Simulation summary

crystal  space group  system  method  result  experiment
Cu3AsS4  P-43m  -  OFR2  mean density of states in a window of roughly ±0.2 eV centred on EF 0.312 states/eV per atom  -
NbSn₂  #140  -  vdW-DF2  mean density of states in a window of roughly ±0.2 eV centred on EF 0.748 states/eV per atom  -
ordered Nb₀.₅Ta₀.₅SiC₂  #156  -  HSEsol  mean density of states in a window of roughly ±0.2 eV centred on EF 0.269 states/eV per atom  -
SrMg2Zn2  I4/mmm  -  LDA  mean density of states in a window of roughly ±0.2 eV centred on EF 0.611 states/eV per atom  -
Hf₄GaSi  #97  -  r2SCAN  mean density of states in a window of roughly ±0.2 eV centred on EF 0.598 states/eV per atom  -
Y₂FeZnC  #123  -  PBEsol  mean density of states in a window of roughly ±0.2 eV centred on EF 0.409 states/eV per atom; Hill shear modulus 67.15 GPa; E_VRH 168.7 GPa; elastic stiffness c11 241.0 GPa; elastic stiffness c12 27.89 GPa; elastic stiffness c13 40.17 GPa  -
TiVC₂  #194  -  MGGAC  mean density of states in a window of roughly ±0.2 eV centred on EF 0.635 states/eV per atom  -
TiAg5  P4/mmm  -  PBEsol  mean density of states in a window of roughly ±0.2 eV centred on EF 0.689 states/eV per atom  -
Ti₃S₃Se₂Te  #156  using the Mo₃S₃Se₂Te cell parameters  TASK  mean density of states in a window of roughly ±0.2 eV centred on EF 0.498 states/eV per atom  -
L10 MnRh  #123  -  r2SCAN+SOC  mean density of states in a window of roughly ±0.2 eV centred on EF 0.860 states/eV per atom; highest spin magnetic moment among all atomic sites 3.732 Bohr magnetons; maximum absolute local orbital moment 0.015 Bohr magnetons  ordered moment = 2.3 μB (tetragonal CuAu (L1_0) type, for Mn, 77 K, neutron diffraction)
Nb₂Pt₃  #71  -  PBEsol  mean density of states in a window of roughly ±0.2 eV centred on EF 0.573 states/eV per atom; Hill shear modulus 115.4 GPa; E_VRH 301.5 GPa; Poisson's ratio (Hill) 0.307; longitudinal sound speed in the polycrystalline material 5.046 km/s; transverse elastic wave velocity in the polycrystal 2.664 km/s  -
ScRhAu2  P4/mmm  -  r2SCAN  mean density of states in a window of roughly ±0.2 eV centred on EF 0.167 states/eV per atom  -